First-principles data

1. interstitial H near the interface of SiO2 on 4H-SiC(1-100), 1.8 Å into the amorphous SiO2 from interface 2, bonded to 1 O at charge +1, bonded to 1 O at charge -1: DFT (r2SCAN) (remark: one site in one model; involves a charge that breaks a bond of the interface's own; the H stays a proton, with its electrons on the stack's own atoms; the same calculation in HSE06 missed its lab check) Hubbard U of the defect level, U_eff, with q = 0 as the middle charge state 0.80 eV